the reaction CCHCHCHCHC* → CHCHCHC* + CHC* on Si-terminated C54-TiSi2(111)
functional: harmonic transition-state theory on r²SCAN+rVV10//rev-vdW-DF2
remark: the same calculation in rev-vdW-DF2 missed its lab check on barriers; the barrier may be far too high, as the path may not begin at the reactant's lowest pose
log10 of the forward rate constant in s⁻¹ at 200 °C: 2.1
log10 of the forward rate constant in s⁻¹ at 300 °C: 4.1
log10 of the forward rate constant in s⁻¹ at 400 °C: 5.4

polar o-ZrO2 co-doped on the cation sublattice with Sc (3.12%) and Nb (3.12%), σ = 0, Zr30ScNbO64 SQS (one configuration), lowest path found for P reversal of 32 f.u., no constraint on the path
functional: r²SCAN+rVV10
volume per cation at the transition state: 33.84 Å³
calculated band gap (at the transition state): 3.8 eV

amorphous Si3N4 with 4.3 NH2 and 4.3 NH per nm², bis(cyclopentadienyl)cobalt adsorbed, 1.16 nm² cell
functional: HSE06-D3(BJ)//r²SCAN+rVV10
remark: not checked against measurements; one patch of a glass that a learned potential made; the slab has a lower form
energy of molecular adsorption, with negative values meaning bound: -0.79 eV

hfac adsorbed on Al-terminated θ-CuAl2(001), hfac: hexafluoroacetylacetonate
functional: rev-vdW-DF2
remark: the surface itself rearranges
Bader charge on the adsorbate (net): -3.96 e
adsorbate-induced work function change, one adsorbate per 1.83 nm²: 0.70 eV
highest harmonic wavenumber of the adsorbate: 2971 1/cm

hexagonal osmium [P6_3/mmc, hexagonal], freestanding NW (wire axis ∥ [2-1-10], D = 1.23 nm), longitudinal transport at 300 K, 23 atoms per period
functional: DFT-r2SCAN
remark: not checked against measurements; magnetic here, unlike the bulk, perhaps spuriously; functionals differ widely on its moments; its moments gain little, and may vanish with more k-points
Sharvin conductance at a Fermi-level offset of -0.2 eV: 21.5 G₀
Sharvin conductance at a Fermi-level offset of -0.1 eV: 21.1 G₀
Sharvin conductance at a Fermi-level offset of +0.1 eV: 19.8 G₀
Sharvin conductance at a Fermi-level offset of +0.2 eV: 20.2 G₀

planar-constrained hexagonal h-GaN with 33.3% of the cations replaced by Y, pinned to the wurtzite polymorph's (0001) surface mesh, biaxial in-plane strain of -1%, cation disorder from a single Ga32Y16N48 SQS
functional: DFT-r2SCAN
remark: not checked against measurements
energy referenced to the wurtzite film: 358.9 meV per formula unit

amorphous indium-zinc oxide (1:3 In:Zn), O atom (bonded to 3 Zn; 2.95 Å from the defect) at interstitial H (charge -1; as a hydroxyl; nearest metals Zn at 2.3 Å, Zn at 2.3 Å, Zn at 2.4 Å, Zn at 2.5 Å and Zn at 2.7 Å)
functional: DFT-r2SCAN
remark: such values missed their lab check; a learned potential made the glass; it may ionize in a larger cell; metals trap two of the electrons, and in HSE06 such forms are almost never as stable as charge +1; includes a lasting rearrangement of the glass
¹⁷O quadrupolar coupling constant C_Q: 3.36 MHz
asymmetry ηQ of the quadrupole coupling tensor: 0.74

the reaction TiNF3* → TiF3* + N* on N/Ti-terminated TiN(100)
functional: optB88-vdW//rev-vdW-DF2
remark: the same calculation in rev-vdW-DF2 missed its lab check; the saddle has no imaginary mode on a rigid slab; the top lies below the separated reactants or products
energy barrier for the surface reaction from the adsorbed initial state: 2.69 eV